Q: What does r²SCAN give for Pd4Zn2InSn (P4/mmm)?
A: The Pd-site V_zz is 0.52 ×10²¹ V/m², the EFG asymmetry parameter η at the Pd site is 0.49, the Pd NQCC (absolute value) is 8.27 MHz, the max. NQR freq. (Pd) is 2.38 MHz, the In-site V_zz is -0.50 ×10²¹ V/m² and the EFG asymmetry parameter η at the In site is 0.00.